[MS-B86bl] IrPt₃Sb₈ [R3̄] (remark: doubtful): electronic DOS in a window of about ±0.4 eV centered on the Fermi energy = 0.403 states/eV per atom
[SG4] HfTa₄C₃N [Cm]: E_f = -0.8 eV/atom
[SevenNet-0 (machine-learned potential)] TiV₅Pd₂ [P4̄m2], Ta substituting for Ti, 1 in 4: substitutional energy = 0.5 eV
[r2SCAN] Pt₅Cu₆Zn (001) surface [Immm], 17.1 Å film: electronic DOS in a window of about ±0.2 eV centered on the Fermi energy = 0.460 states/eV per atom
[HISS+SOC] Y2IrSi2 [P4/mbm], (100) surface, 6.4 Å film: workfunction = 3.5 eV
[PBEsol] TaSbO₅ [Pmc2₁]: long-wavelength refractive index n_∞ averaged over polarisation directions = 2.163
[SevenNet-l3i5+D3(BJ) (machine-learned potential)] MgLa2GeO6 [R-3], In substituting for Ge, 1 in 4: substitutional energy = 2.8 eV
[MS1] CuZnGaSe3 [Cm], (010) surface, 4.0 Å film: VBM depth below vacuum = 5.1 eV
[r2SCAN] PtNiCu₂ [I4/mmm]: lattice constant a = 3.656 Å, c = 7.324 Å
[r²SCAN+SOC] Rh₃CuZn₂ [Cmmm] (remark: doubtful: it includes the strain energy of another functional's geometry): E_f = -0.2 eV/atom
[OFR2] CsK2HSe2O8 [Cm] (remark: doubtful: the cell and its end members may not have kept one structure): enthalpy of mixing ΔH_mix from the C2/m end members Cs₃HSe₂O₈ and K₃HSe₂O₈ = 11.88 meV per atom
[rVV10] LiH3O2 [C2/m], neutral H vacancy (site 1 of 2), 48-atom cell (remark: doubtful: two programs disagree under rVV10): maximum local spin moment = 0.268 μ_B